At the r2SCAN+U+rVV10 level, CoSnWO6 in Pbcn (remark: the magnetic order is undecided) shows a largest site-resolved magnetic moment of 2.56 μ_B, a saturation magnetization of 0.35 T and a magnetic energy difference ΔE = E_other − EFM (lowest-energy other order) of -1 meV per magnetic atom. At the DFT (r2SCAN) level, FeGaN2 in I-42d shows a largest site-resolved magnetic moment of 3.38 μ_B, a saturation magnetization of 0.00 T and a magnetic energy difference ΔE = E_other − EFM (lowest-energy other order) of -552 meV per magnetic atom. At the DFT (r2SCAN) level, the Ti-Cr-Ir compound TiCr2Ir3 in P4/mmm shows a largest site-resolved magnetic moment of 2.79 μ_B, a saturation magnetization of 0.00 T, an unsigned degree of spin polarisation at EF of 0.00 % and a magnetic energy difference ΔE = E_other − EFM (lowest-energy other order) of -132 meV per magnetic atom. According to r2SCAN+rVV10, silver niobium sulfide (Ag2Nb2S5) in Pmm2 has a largest site-resolved magnetic moment of 0.20 μ_B, a saturation magnetization of 0.00 T, an unsigned degree of spin polarisation at EF of 0.00 % and a magnetic energy difference ΔE = E_other − EFM (lowest-energy other order) of -6 meV per magnetic atom. According to r2SCAN0, calcium lanthanum samarium oxide (Ca11La3Sm2O14) in P4/mmm (remark: 4f moments left out) has a largest site-resolved magnetic moment of 0.15 μ_B and a saturation magnetization of 0.00 T. According to DFT (r2SCAN), Gd2Zn2O5 in C2/m (remark: the magnetic order is undecided) has a largest site-resolved magnetic moment of 6.86 μ_B, a saturation magnetization of 0.00 T and a magnetic energy difference ΔE = E_other − EFM (lowest-energy other order) of -4 meV per magnetic atom. According to DFT (r2SCAN), CaRu2O5 in P21/c (remark: the magnetic order is undecided) has a largest site-resolved magnetic moment of 1.14 μ_B, a saturation magnetization of 0.21 T and an unsigned degree of spin polarisation at EF of 79 %. According to r2SCAN+rVV10, Ge2TaSe4 in P3m1 (remark: the magnetic order is undecided) has a largest site-resolved magnetic moment of 0.34 μ_B, a saturation magnetization of 0.05 T, an unsigned degree of spin polarisation at EF of 57 % and a magnetic energy difference ΔE = E_other − EFM (lowest-energy other order) of 1 meV per magnetic atom. According to r2SCAN+U, ZnNi4O8 in R-3m has a largest site-resolved magnetic moment of 1.68 μ_B, a saturation magnetization of 0.00 T and a magnetic energy difference ΔE = E_other − EFM (lowest-energy other order) of -11 meV per magnetic atom. According to DFT (r2SCAN), CrRhSn2 in Amm2 has a largest site-resolved magnetic moment of 3.18 μ_B, a saturation magnetization of 0.03 T and an unsigned degree of spin polarisation at EF of 4 %. At the r2SCAN+U level, NiB2O4 in C2/c shows a largest site-resolved magnetic moment of 1.71 μ_B, a saturation magnetization of 0.00 T and a magnetic energy difference ΔE = E_other − EFM (lowest-energy other order) of -3 meV per magnetic atom. At the DFT (r2SCAN) level, the Ta-Co compound TaCo3 in Pmma (remark: the magnetic order is undecided) shows a largest site-resolved magnetic moment of 1.89 μ_B, a saturation magnetization of 1.06 T, an unsigned degree of spin polarisation at EF of 22 % and a magnetic energy difference ΔE = E_other − EFM (lowest-energy other order) of 1 meV per magnetic atom. At the r2SCAN+rVV10 level, β-FeSe in P4/nmm shows a largest site-resolved magnetic moment of 3.05 μ_B, a saturation magnetization of 0.00 T and a magnetic energy difference ΔE = E_other − EFM (lowest-energy other order) of -339.1 meV per magnetic atom. At the DFT (r2SCAN) level, cesium beryllium molybdenum oxide (Cs2BeMoO4) in I-4 (remark: the magnetic order is undecided) shows a largest site-resolved magnetic moment of 0.92 μ_B, a saturation magnetization of 0.17 T and a magnetic energy difference ΔE = E_other − EFM (lowest-energy other order) of 0.3 meV per magnetic atom. At the DFT (r2SCAN) level, copper carbide (Cu2C) in P-3m1 (remark: the magnetic order is undecided) shows a largest site-resolved magnetic moment of 0.12 μ_B, a saturation magnetization of 0.01 T and an unsigned degree of spin polarisation at EF of 5 %. According to DFT (r2SCAN), magnesium manganese ruthenium nitride (Mg2MnRuN4) in P-1 has a largest site-resolved magnetic moment of 2.57 μ_B, a saturation magnetization of 0.00 T, an unsigned degree of spin polarisation at EF of 0.00 % and a magnetic energy difference ΔE = E_other − EFM (lowest-energy other order) of -17 meV per magnetic atom.